Computed values

When the complex formed by tungsten replacing hafnium and silicon replacing hafnium in monoclinic HfO₂ in P2₁/c (charge -1, spin 1/2, about C1 symmetry, nucleus: W with 7 O at 2.04 to 2.18 Å, part of the defect and with the most spin) is calculated with PBEsol on HSE06 geometries (remark: transition-metal guests' couplings missed their lab check; may be spin-contaminated; the orbital term is left out, and may be large; the isotropic part lacks core polarization), the dipolar hyperfine constant T(¹⁸³W) (A∥ = A_iso + 2T) is -17.9 MHz.